SiCl₂I₂(ads) → SiCl₂I(ads) + I(ads) on Si-terminated TaSi₂(10-12); harmonic transition-state theory on r2SCAN+rVV10//rev-vdW-DF2 (remark: the same calculation in rev-vdW-DF2 missed its lab check on barriers); log10 of the rate constant of the forward reaction in s⁻¹ at 200 °C 10.3; log10 of the rate constant of the forward reaction in s⁻¹ at 300 °C 10.7; log10 of the rate constant of the forward reaction in s⁻¹ at 400 °C 11.0; reactive sticking coefficient at 300 °C (log10) -1.9
breakdown of CH₃C already adsorbed on molybdenum (321) into CH₃* and adsorbed C; harmonic transition-state theory on r2SCAN+rVV10//rev-vdW-DF2 (remark: the same calculation in rev-vdW-DF2 missed its lab check on barriers); log10 of the rate constant of the forward reaction in s⁻¹ at 200 °C 1.5; log10 of the rate constant of the forward reaction in s⁻¹ at 300 °C 3.7; log10 of the rate constant of the forward reaction in s⁻¹ at 400 °C 5.2; log10(k_rev/s⁻¹) at 300 °C, per site at unit coverages -0.6
the reaction CpH* → (Cp)* + H* on Al/Ni-terminated NiAl(110); harmonic transition-state theory on rev-vdW-DF2 (remark: this method missed its lab check on barriers); log10 of the rate constant of the forward reaction in s⁻¹ at 200 °C 9.0; log10 of the rate constant of the forward reaction in s⁻¹ at 300 °C 10.0; log10 of the rate constant of the forward reaction in s⁻¹ at 400 °C 10.7; log10(k_rev/s⁻¹) at 300 °C, per site at unit coverages 6.3; reactive sticking coefficient at 300 °C (log10) -2.3
CoH(PF₃)₂* → Co(PF₃)₂* + H* on Co(0001); harmonic transition-state theory on optB88-vdW//rev-vdW-DF2 (remark: the same calculation in rev-vdW-DF2 missed its lab check on barriers); log10 of the rate constant of the forward reaction in s⁻¹ at 200 °C 9.3; log10 of the rate constant of the forward reaction in s⁻¹ at 300 °C 10.0; log10 of the rate constant of the forward reaction in s⁻¹ at 400 °C 10.5
dissociation of adsorbed CH₃C(O)O into adsorbed CH₂C(O)O and H on O-precovered Ir(111) (9.7 O atoms per nm²), 1.03 nm² cell; harmonic transition-state theory on r2SCAN+rVV10//rev-vdW-DF2 (remark: the same calculation in rev-vdW-DF2 missed its lab check on clean surfaces' barriers; the layer rearranges into a higher form than its reference, and a lower one may exist; the barrier may be too high, as the path starts above the reactants' lowest state; the search may have missed a lower arrangement of the layer); log10 of the rate constant of the forward reaction in s⁻¹ at 200 °C -8.6; log10 of the rate constant of the forward reaction in s⁻¹ at 300 °C -5.1; log10 of the rate constant of the forward reaction in s⁻¹ at 400 °C -2.6; log10(k_rev/s⁻¹) at 300 °C, per site at unit coverages 5.1
the reaction MoO(NH3)Cl2* → MoO(NH2)Cl2* + H* on Mo/N-terminated β-Mo2N(001); harmonic transition-state theory on r2SCAN+rVV10//rev-vdW-DF2 (remark: the same calculation in rev-vdW-DF2 missed its lab check on barriers); log10 of the rate constant of the forward reaction in s⁻¹ at 200 °C 4.9; log10 of the rate constant of the forward reaction in s⁻¹ at 300 °C 6.1; log10 of the rate constant of the forward reaction in s⁻¹ at 400 °C 6.9; log10(k_rev/s⁻¹) at 300 °C, per site at unit coverages -3.5
the reaction AlH(CH3)Br* → Al(CH3)Br* + H* on Al-terminated γ-TiAl(110); harmonic transition-state theory on RPBE//rev-vdW-DF2; log10 of the rate constant of the forward reaction in s⁻¹ at 200 °C 12.5; log10 of the rate constant of the forward reaction in s⁻¹ at 300 °C 12.7; log10 of the rate constant of the forward reaction in s⁻¹ at 400 °C 12.8; log10(k_rev/s⁻¹) at 300 °C, per site at unit coverages 8.7; reactive sticking coefficient at 300 °C (log10) 0.0
elementary step Al(Me-AMD)Cl* → Al(Me-AMD)* + Cl* over the Al–Sc-terminated (111) surface of Al₃Sc, Me-amd: N,N'-dimethylacetamidinate; harmonic transition-state theory on rev-vdW-DF2 (remark: this method missed its lab check on barriers); log10 of the rate constant of the forward reaction in s⁻¹ at 200 °C 9.1; log10 of the rate constant of the forward reaction in s⁻¹ at 300 °C 9.6; log10 of the rate constant of the forward reaction in s⁻¹ at 400 °C 9.9; log10(k_rev/s⁻¹) at 300 °C, per site at unit coverages 13.1
the reaction CH3C(CH2)NH* → CH3C(CH2)N* + H* on Ni/Si-terminated NiSi(111); harmonic transition-state theory on r2SCAN+rVV10//rev-vdW-DF2 (remark: the same calculation in rev-vdW-DF2 missed its lab check on barriers); log10 of the rate constant of the forward reaction in s⁻¹ at 200 °C -1.3; log10 of the rate constant of the forward reaction in s⁻¹ at 300 °C 1.2; log10 of the rate constant of the forward reaction in s⁻¹ at 400 °C 3.0; log10(k_rev/s⁻¹) at 300 °C, per site at unit coverages -0.8
reaction tmm* → CH2C(CH)CH2* + H* on Ru/Si-terminated CsCl-type RuSi(110), tmm: trimethylenemethane; harmonic transition-state theory on RPBE//rev-vdW-DF2; log10 of the rate constant of the forward reaction in s⁻¹ at 200 °C -0.1; log10 of the rate constant of the forward reaction in s⁻¹ at 300 °C 2.1; log10 of the rate constant of the forward reaction in s⁻¹ at 400 °C 3.7; log10(k_rev/s⁻¹) at 300 °C, per site at unit coverages 7.6
CH₃CH₂OH* → CH₂CH₂OH* + H* on Rh(111); harmonic transition-state theory on optB88-vdW//rev-vdW-DF2 (remark: the same calculation in rev-vdW-DF2 missed its lab check on barriers); log10 of the rate constant of the forward reaction in s⁻¹ at 200 °C 5.4; log10 of the rate constant of the forward reaction in s⁻¹ at 300 °C 6.5; log10 of the rate constant of the forward reaction in s⁻¹ at 400 °C 7.3; log10(k_rev/s⁻¹) at 300 °C, per site at unit coverages 7.1; reactive sticking coefficient at 300 °C (log10) -3.1
step in which adsorbed Al(C₂H₅)₃Cl and adsorbed TiCl₃ react to give adsorbed Al(C₂H₅)₂Cl and adsorbed Ti(C₂H₅)Cl₃ on Al-terminated Al₃Ti(110); harmonic transition-state theory on rev-vdW-DF2 (remark: this method missed its lab check on barriers); 200 °C forward rate constant per site at unit coverages, log10(k/s⁻¹) 8.2; 300 °C forward rate constant per site at unit coverages, log10(k/s⁻¹) 8.8; 400 °C forward rate constant per site at unit coverages, log10(k/s⁻¹) 9.2; log10(k_rev/s⁻¹) at 300 °C, per site at unit coverages 4.2
reaction Ti(C6H6)* → Ti* + C6H6* on Si-terminated TiSi(210) (axes b < c < a); harmonic transition-state theory on r2SCAN+rVV10//rev-vdW-DF2 (remark: the same calculation in rev-vdW-DF2 missed its lab check on barriers; no saddle was found on the path); log10 of the rate constant of the forward reaction in s⁻¹ at 200 °C -4.1; log10 of the rate constant of the forward reaction in s⁻¹ at 300 °C -0.7; log10 of the rate constant of the forward reaction in s⁻¹ at 400 °C 1.7; log10(k_rev/s⁻¹) at 300 °C, per site at unit coverages 12.9
*CH₃N(CH)CH₂ → *CH₃NCH₂ + *CH on the Al-terminated (100) facet of RuAl; harmonic transition-state theory on rev-vdW-DF2 (remark: this method missed its lab check on barriers); log10 of the rate constant of the forward reaction in s⁻¹ at 200 °C 3.8; log10 of the rate constant of the forward reaction in s⁻¹ at 300 °C 5.6; log10 of the rate constant of the forward reaction in s⁻¹ at 400 °C 6.8; log10(k_rev/s⁻¹) at 300 °C, per site at unit coverages 6.9
COOH* → CO₂* + H* on Ru(10-11); harmonic transition-state theory on r2SCAN+rVV10//rev-vdW-DF2 (remark: the same calculation in rev-vdW-DF2 missed its lab check on barriers); log10 of the rate constant of the forward reaction in s⁻¹ at 200 °C 5.8; log10 of the rate constant of the forward reaction in s⁻¹ at 300 °C 7.2; log10 of the rate constant of the forward reaction in s⁻¹ at 400 °C 8.1; log10(k_rev/s⁻¹) at 300 °C, per site at unit coverages 2.2
reaction Pt(cod)* → Pt* + cod* on Si-terminated PtSi(011) (axes b < a < c), cod: 1,5-cyclooctadiene; harmonic transition-state theory on optB88-vdW//rev-vdW-DF2 (remark: the same calculation in rev-vdW-DF2 missed its lab check on barriers; the saddle has no imaginary mode on a rigid slab); log10 of the rate constant of the forward reaction in s⁻¹ at 200 °C -5.0; log10 of the rate constant of the forward reaction in s⁻¹ at 300 °C -2.0; log10 of the rate constant of the forward reaction in s⁻¹ at 400 °C 0.2; log10(k_rev/s⁻¹) at 300 °C, per site at unit coverages 1.6
bond-breaking step that turns adsorbed Hf(NH₂)Cl₃ into adsorbed Hf(NH₂)Cl₂ plus chlorine adatom on Hf/N-terminated HfN(100); harmonic transition-state theory on RPBE//rev-vdW-DF2 (remark: the program warned about an electronic state); log10 of the rate constant of the forward reaction in s⁻¹ at 200 °C 1.4; log10 of the rate constant of the forward reaction in s⁻¹ at 300 °C 3.4; log10 of the rate constant of the forward reaction in s⁻¹ at 400 °C 4.9; log10(k_rev/s⁻¹) at 300 °C, per site at unit coverages 7.5
the reaction N2H4* → NH2NH* + H* on Cu(111); harmonic transition-state theory on r2SCAN+rVV10//rev-vdW-DF2 (remark: the same calculation in rev-vdW-DF2 missed its lab check on barriers); log10 of the rate constant of the forward reaction in s⁻¹ at 200 °C 1.3; log10 of the rate constant of the forward reaction in s⁻¹ at 300 °C 3.2; log10 of the rate constant of the forward reaction in s⁻¹ at 400 °C 4.5; log10(k_rev/s⁻¹) at 300 °C, per site at unit coverages 2.0; reactive sticking coefficient at 300 °C (log10) -4.5
reaction Al(iPr-amd)(C2H5)2* → Al(iPr-amd)(C2H5)* + C2H5* on Al/Co-terminated CoAl(110), iPr-amd: N,N'-diisopropylacetamidinate; harmonic transition-state theory on rev-vdW-DF2 (remark: this method missed its lab check on barriers; the saddle has no imaginary mode on a rigid slab); log10 of the rate constant of the forward reaction in s⁻¹ at 200 °C 8.7; log10 of the rate constant of the forward reaction in s⁻¹ at 300 °C 9.2; log10 of the rate constant of the forward reaction in s⁻¹ at 400 °C 9.5; log10(k_rev/s⁻¹) at 300 °C, per site at unit coverages 1.0; reactive sticking coefficient at 300 °C (log10) -0.2
Al–ligand bond scission on Al-terminated Al₃Ta(110) (Al(CH₃CH(CH₂)CH₃)(CH₃)* → Al(CH₃)* + CH₃CH(CH₂)CH₃*); harmonic transition-state theory on RPBE//rev-vdW-DF2 (remark: no saddle was found on the path); log10 of the rate constant of the forward reaction in s⁻¹ at 200 °C 12.7; log10 of the rate constant of the forward reaction in s⁻¹ at 300 °C 13.0; log10 of the rate constant of the forward reaction in s⁻¹ at 400 °C 13.1; log10(k_rev/s⁻¹) at 300 °C, per site at unit coverages 12.2
elementary step SiH₃N(CH₃)₂* + * → N(CH₃)₂* + SiH₃* on tetragonal MoSi₂(112) with Si termination; harmonic transition-state theory on RPBE//rev-vdW-DF2; log10 of the rate constant of the forward reaction in s⁻¹ at 200 °C 8.4; log10 of the rate constant of the forward reaction in s⁻¹ at 300 °C 9.1; log10 of the rate constant of the forward reaction in s⁻¹ at 400 °C 9.6; log10(k_rev/s⁻¹) at 300 °C, per site at unit coverages -1.2; reactive sticking coefficient at 300 °C (log10) -7.6
reaction Al(N(CH3)2)(EtCp)* → Al(EtCp)* + N(CH3)2* on Al/Ir-terminated IrAl(110); harmonic transition-state theory on r2SCAN+rVV10//rev-vdW-DF2 (remark: the same calculation in rev-vdW-DF2 missed its lab check on barriers; the barrier may be far too high, as the path may not begin at the reactant's lowest pose); log10 of the rate constant of the forward reaction in s⁻¹ at 200 °C -0.7; log10 of the rate constant of the forward reaction in s⁻¹ at 300 °C 1.7; log10 of the rate constant of the forward reaction in s⁻¹ at 400 °C 3.4; log10(k_rev/s⁻¹) at 300 °C, per site at unit coverages 5.3
MoOCl(ads) → MoO(ads) + Cl(ads) on Si-terminated Mo₃Si(110); harmonic transition-state theory on rev-vdW-DF2 (remark: this method missed its lab check on barriers); log10 of the rate constant of the forward reaction in s⁻¹ at 200 °C 3.1; log10 of the rate constant of the forward reaction in s⁻¹ at 300 °C 4.7; log10 of the rate constant of the forward reaction in s⁻¹ at 400 °C 5.9; log10(k_rev/s⁻¹) at 300 °C, per site at unit coverages 10.2
CH₃C(CH)O(ads) → CH₃CCH(ads) + O(ads) on Si-terminated CoSi₂(111); harmonic transition-state theory on RPBE//rev-vdW-DF2; log10 of the rate constant of the forward reaction in s⁻¹ at 200 °C -3.1; log10 of the rate constant of the forward reaction in s⁻¹ at 300 °C -0.4; log10 of the rate constant of the forward reaction in s⁻¹ at 400 °C 1.5; log10(k_rev/s⁻¹) at 300 °C, per site at unit coverages 2.6